First-principles data

| crystal | space group | case | method | surface energy [J/m2] |
|---|---|---|---|---|
| Ta5Ru6Cu | Immm | (001) surface, 13.1 Å film | PET-OMat-S (machine-learned potential) | 2.32 |
| Zn2InAl2 | I4/mmm | (100) surface, 5.9 Å film | PET-OMat-S (machine-learned potential) | 0.69 |